{"compound": "EuRu4P12", "space_group": "Im-3, #204", "system": "99Ru nuclear gamma resonance (NGR) spectrum", "method": "r²SCAN", "chemical isomer shift of Ru relative to ruthenium metal [mm/s]": -0.22, "quadrupolar coupling constant at the Ru nucleus [mm/s]": 0.67, "EFG Vzz (Ru) [×10²¹ V/m²]": 8.66, "η of the EFG at Ru": 0.00}